| compound | space group | functional | V/N [Å3/atom] |
|---|---|---|---|
| NiB<sub>4</sub> | R-3m | OFR2 | 7.3 |